crystal; space group; method; result
KEuGeSe4; P21/m; r2SCAN+rVV10; "mean Bader charge (K) 0.83 e; mean Bader charge (Eu) 1.63 e; mean Bader charge (Ge) 0.98 e; mean Bader charge (Se) -0.86 e"
K2UPu2S6; C2/m; r2SCAN+rVV10; "mean Bader charge (K) 0.82 e; mean Bader charge (U) 2.12 e; mean Bader charge (Pu) 1.83 e; mean Bader charge (S) -1.24 e"
NaMnGeF5; C2/c; r2SCAN+U; "mean Bader charge (Na) 0.91 e; mean Bader charge (Mn) 1.65 e; mean Bader charge (Ge) 1.53 e; mean Bader charge (F) -0.82 e"
La2MgCoZn intermetallic; P4/mmm; r2SCAN; "mean Bader charge (La) 0.96 e; mean Bader charge (Mg) -0.39 e; mean Bader charge (Co) -1.04 e; mean Bader charge (Zn) -0.49 e"
Ca3LaTe4 (calcium lanthanum telluride); Cmmm; r2SCAN+rVV10; "mean Bader charge (Ca) 1.45 e; mean Bader charge (La) 1.59 e; mean Bader charge (Te) -1.48 e"
Li2 Mg1 O4 Si1; P2_1/c; r2SCAN; "mean Bader charge (Li) 0.90 e; mean Bader charge (Mg) 1.75 e; mean Bader charge (Si) 3.31 e; mean Bader charge (O) -1.71 e"
Ca2MgZn5 intermetallic; Cmcm; r2SCAN; "mean Bader charge (Ca) 1.34 e; mean Bader charge (Mg) 0.71 e; mean Bader charge (Zn) -0.68 e"
SrTiVO5; C2/c; r2SCAN+U; "mean Bader charge (Sr) 1.65 e; mean Bader charge (Ti) 2.41 e; mean Bader charge (V) 2.11 e; mean Bader charge (O) -1.23 e"
Fr8CmO6; P-1; r2SCAN+rVV10; "mean Bader charge (Fr) 0.74 e; mean Bader charge (Cm) 2.21 e; mean Bader charge (O) -1.35 e"
Sc2SnSe4 (scandium tin selenide); C2/m; r2SCAN+rVV10; "mean Bader charge (Sc) 1.79 e; mean Bader charge (Sn) 1.02 e; mean Bader charge (Se) -1.15 e"
Po1 S3 Sr1; Pna2_1; r2SCAN+rVV10; "mean Bader charge (Sr) 1.57 e; mean Bader charge (Po) 1.46 e; mean Bader charge (S) -1.01 e"
Fe6CoPt5; Immm; r2SCAN; "mean Bader charge (Fe) 0.71 e; mean Bader charge (Co) 0.05 e; mean Bader charge (Pt) -0.86 e"
Ge1 S2; I-42d; r2SCAN; "mean Bader charge (Ge) 1.42 e; mean Bader charge (S) -0.71 e"
La2Co4AlGe3 (lanthanum cobalt aluminum germanide); P-4m2; r2SCAN; "mean Bader charge (La) 1.50 e; mean Bader charge (Co) -0.60 e; mean Bader charge (Al) 1.29 e; mean Bader charge (Ge) -0.64 e"
Sr5Al9; R-3m; r2SCAN; "mean Bader charge (Sr) 1.24 e; mean Bader charge (Al) -0.69 e"
Cu5O2(SeO3)2Cl2; P21/c; r2SCAN+U; "mean Bader charge (Cu) 1.19 e; mean Bader charge (Se) 2.10 e; mean Bader charge (Cl) -0.63 e; mean Bader charge (O) -1.12 e"
La2Ag2Ga; C2/m; r2SCAN; "mean Bader charge (La) 1.35 e; mean Bader charge (Ag) -1.02 e; mean Bader charge (Ga) -0.67 e"
Cu2MgAlTe4 (copper magnesium aluminum telluride); I-42m; r2SCAN+rVV10; "mean Bader charge (Cu) 0.25 e; mean Bader charge (Mg) 1.59 e; mean Bader charge (Al) 1.96 e; mean Bader charge (Te) -1.01 e"
La2Mg2Sb3 (lanthanum magnesium antimonide); C2/m; r2SCAN+rVV10; "mean Bader charge (La) 1.48 e; mean Bader charge (Mg) 1.53 e; mean Bader charge (Sb) -2.01 e"
TaCoP (tantalum cobalt phosphide); Pnma; r2SCAN; "mean Bader charge (Ta) 1.33 e; mean Bader charge (Co) -0.12 e; mean Bader charge (P) -1.21 e"
Tl4InCl5 (thallium indium chloride); I4; r2SCAN+rVV10; "mean Bader charge (Tl) 0.72 e; mean Bader charge (In) 0.75 e; mean Bader charge (Cl) -0.73 e"
RbCaUBr6; P-31c; r2SCAN+U; "mean Bader charge (Rb) 0.88 e; mean Bader charge (Ca) 1.57 e; mean Bader charge (U) 2.03 e; mean Bader charge (Br) -0.75 e"
C14H18O6; P-1; r2SCAN+rVV10; "mean Bader charge (C) 0.37 e; mean Bader charge (H) 0.12 e; mean Bader charge (O) -1.22 e"
LaZr2Pt2 intermetallic; I4/mmm; r2SCAN; "mean Bader charge (La) 1.39 e; mean Bader charge (Zr) 1.47 e; mean Bader charge (Pt) -2.17 e"